Simulation summary

According to r²SCAN+rVV10, a substitutional fluorine impurity at the oxygen site (next to 6 Ba) in Ba3NiO4 (R-3c) (1-in-16 replacement) has a net spin moment of the cell of 7 μB and a largest spin moment on one atom of 1.365 μB.
At the PET-OMat-S (machine-learned potential) level, the (11-20) surface of RbMgCrBr6 (P312) (10.0 Å film) shows a surface energy of 0.17 J/m².
At the PET-OMat-S (machine-learned potential) level, the ZnRhF6(10-10) surface (R-3) (thickness t = 7.2 Å) shows a surface energy of 0.68 J/m².
At the GGA-PBEsol level, the AgBi2S3Cl(010) surface (P2_1/m) (thickness t = 4.0 Å) shows a calculated band gap of 1.50 eV.
At the EV93 level, the ordered In0.5Ga0.5P0.25Sb0.75(11-20) surface (P3m1) (thickness t = 10.8 Å) shows an ionization potential of 4.41 eV.
At the GGA-PBEsol level, the DyMoB4(010) surface (Pbam) (thickness t = 11.6 Å) shows a mean distance to the nearest neighbour of 1.966 Å, a distance between the film's outermost nuclei of 10.01 Å and a shortest distance between two atoms of 1.685 Å.
According to AM05, a substitutional platinum impurity at the tin site in D019 Fe3Sn (P6_3/mmc) (1-in-6 replacement) (remark: doubtful) has a net spin moment of the cell of 43.02 μB.
At the HSEsol level, U2Ir2Sn (P4/mbm) shows a net magnetic moment of 0.85 μB per atom.
According to GGA-PBEsol, a neutral oxygen vacancy defect (next to 1 Al and 3 Mg) in MgLuAlO4 (R3m) (28-atom cell, chemical potentials of the pure elements) has a formation energy of 6.34 eV.
At the r²SCAN level, MgPb7Se4S4 (Cm) shows a mean electron effective mass of 0.21 electron masses.
At the HSE level, a neutral gallium vacancy defect in Cr2GaSe4 (Fd-3m) (28-atom cell, chemical potentials of the pure elements) (remark: doubtful: it includes the strain energy of another functional's geometry) shows a formation energy of -0.63 eV.
At the PET-OMat-S (machine-learned potential) level, Br substituting for Se in 1T-VSe2 (P-3m1) (1 in 18) (remark: doubtful: it includes the strain energy of another functional's geometry) shows a substitution energy of -0.59 eV.
At the LDA level, the ThNiSi(110) surface (I4_1md) (thickness t = 7.1 Å) shows a density of states within about 0.2 eV of the Fermi level of 0.974 states/eV per atom.
According to HSE06+D3(BJ), Ti2SnS2SeTe3 (P1) (remark: doubtful: it includes the strain energy of another functional's geometry) has an energy of mixing from Ti3S2SeTe3 and Sn3S2SeTe3 in the R3 structure of 58.75 meV/atom.
According to PBEsol+D4, a (001) surface slab of LaAuIn (ca. 12 Å thick, in the ordered crystal's own setting) has a density of states within about 0.2 eV of the Fermi level of 0.752 states/eV per atom.
According to GGA-PBEsol, Fe2Pd8Ag (C2/m) has a density of states within about 0.4 eV of the Fermi level of 0.864 states/eV per atom, a spin polarisation near the Fermi level of -36.30 %, a shear modulus (Hill average) of 65.38 GPa, a Young's modulus (Hill average) of 175.6 GPa, a largest spin moment on one atom of 3.259 μB and a Poisson's ratio (Hill average) of 0.343.
At the SCAN+rVV10 level, a substitutional mercury impurity at the indium site in CrVO4-type InPO4 (1-in-8 replacement) shows a calculated widest gap near the Fermi level of 2.795 eV and a calculated gap between filled and empty levels of 0.000 eV. When undoped InPO4 (orthorhombic, Cmcm) is measured, the band gap is 4.5 eV.
According to r²SCAN+rVV10, PbSnSSe (Pm) has a lattice constant a of 4.425 Å, a lattice constant b of 4.139 Å, a lattice constant c of 11.63 Å, a density of 6.811 g/cm³, a mean distance to the nearest neighbour of 2.700 Å and a β of the conventional cell of 90.34 °.
According to r²SCAN+rVV10, Ga substituting for Sn in TlSnCl3 (R-3) (1 in 6) has a net spin moment of the cell of 1 μB and a largest spin moment on one atom of 0.408 μB.
According to PET-MAD-S 1.6 (machine-learned potential), a substitutional bismuth impurity at the tellurium site (next to 3 Cd and 1 Hg) in Cd5HgSe4Te2 (Cm) (1-in-6 replacement) has a substitution energy of 1.76 eV.
At the optB86b-vdW level, the CaTiF6(001) surface (Fm-3m) (thickness t = 16.5 Å) shows an electron affinity of 4.82 eV.
At the HSE level, W substituting for Mo (next to 2 Mo and 6 Ta) in TaMo2 (P-3m1) (1 in 24) shows a density of states within about 0.4 eV of the Fermi level of 0.433 states/eV per atom.
According to GGA-PBEsol, a substitutional nitrogen impurity at the boron site in SrPt2B (P3_212) (1-in-9 replacement) has a substitution energy of 1.35 eV.
At the r²SCAN0 level, a substitutional sulfur impurity at the bromine site (site 2 of 2) in Fr5AuBr4 (Fmmm) (1-in-12 replacement) shows a calculated widest gap near the Fermi level of 2.696 eV, a calculated gap between filled and empty levels of 0.000 eV, a net spin moment of the cell of 1 μB and a largest spin moment on one atom of 0.955 μB.